{"compound": "YIrSbO", "space_group": "P4/nmm", "method": "r2SCAN", "shortest Y–O distance [angstrom]": 2.29, "shortest Ir–Sb distance [angstrom]": 2.59}
{"compound": "MnCeLi2S4", "space_group": "Imma", "method": "r2SCAN", "shortest Li–S distance [angstrom]": 2.60, "shortest Mn–S distance [angstrom]": 2.61, "shortest Ce–S distance [angstrom]": 2.67}